DFT results

Formula, Symmetry, Case, Method, Remark, Result
chalcopyrite AgInTe2, -, "manganese replacing silver (Mn_Ag), 1 in 8", r2SCAN meta-GGA, "doubtful: the moment doesn't fit the electron count, so bands are partly filled on this k-mesh", M_tot per cell 4.215 μB; largest local spin magnetic moment μ_spin 4.363 μB
orthorhombic MgS3Zn2, "Pmn21, #31", "phosphorus replacing sulfur (P_S) (next to 1 Mg and 3 Zn), 1 in 12", DD-r²SCANH, doubtful, M_tot per cell 0.500 μB; largest local spin magnetic moment μ_spin 0.139 μB
hexagonal Mo2Te8VW, "P-6m2, #187", "antimony replacing tungsten (Sb_W), 1 in 4", HSE06 hybrid DFT, doubtful, M_tot per cell 5 μB
monoclinic SZn, "Cm, #8", "silicon replacing sulfur (Si_S) (site 4 of 5), 1 in 20", DFT-LDA, doubtful, M_tot per cell 0.222 μB; largest local spin magnetic moment μ_spin 0.106 μB
monoclinic BaO5SiZr, "C2/c, #15", "lutetium replacing barium (Lu_Ba), 1 in 4", r2SCAN meta-GGA, -, M_tot per cell 1 μB; largest local spin magnetic moment μ_spin 0.187 μB
triclinic CuO4Se, "P-1, #2", "nitrogen replacing oxygen (N_O) (site 2 of 4), 1 in 24", r²SCAN+D4, -, M_tot per cell 5 μB; largest local spin magnetic moment μ_spin 0.703 μB
tetragonal Cr3HfN7Ti3, "I4mm, #107", "oxygen replacing nitrogen (O_N) (site 6 of 7), 7.14% O", HSE06 hybrid DFT, not the ground state, M_tot per cell 17.12 μB; largest local spin magnetic moment μ_spin 2.877 μB
Ruddlesden–Popper Ba3O7Sn2, -, "bismuth replacing tin (Bi_Sn), 1 in 4", r²SCAN+rVV10, doubtful, M_tot per cell 0.375 μB; largest local spin magnetic moment μ_spin 0.075 μB
Pb3O4, P42/mbc, "As substituting for O (site 2 of 2), 1 in 16", DFT (PBEsol), -, M_tot per cell 0.926 μB; largest local spin magnetic moment μ_spin 0.254 μB
orthorhombic SSe2Y2, "Cmcm, #63", "antimony replacing sulfur (Sb_S), 1 in 6", DFT (PBEsol), doubtful, M_tot per cell 0.333 μB; largest local spin magnetic moment μ_spin 0.104 μB
monoclinic Ni2O7PV, "Cm, #8", "neutral missing oxygen atom (Va_O) (site 1 of 5), 33-atom cell", DFT (PBEsol), -, M_tot per cell 10 μB; largest local spin magnetic moment μ_spin 1.493 μB
Ba2In2O5, C2/c, "neutral In vacancy, 36-atom cell", r2SCAN meta-GGA, -, M_tot per cell 3 μB; largest local spin magnetic moment μ_spin 0.757 μB